First-principles data

orthorhombic Mg₄TeS₃ (space group Amm2) by HSE06 -> theoretical bandgap energy 2.97 eV
monoclinic In₃Ga₄AlSb₈ (indium gallium aluminum antimonide) (space group Cm), neutral Ga vacancy (site 4 of 4), vs. pure elements, 48 atoms/cell by r2SCAN -> E_f 2.58 eV
orthorhombic MgCu₂SiSe₄ (space group Pmn2₁) by r2SCAN+D3(BJ) -> theoretical maximum bandgap in the neighbourhood of the Fermi energy 1.334 eV, theoretical HOMO-LUMO energy gap ΔEHL 1.334 eV
monoclinic SrCaSn₂Te₄ (strontium calcium tin telluride) (space group P2/m), Ga at the Sn position (site 1 of 2), 1/8 substitution by optB88-vdW -> theoretical maximum bandgap in the neighbourhood of the Fermi energy 1.232 eV, theoretical HOMO-LUMO energy gap ΔEHL 0.000 eV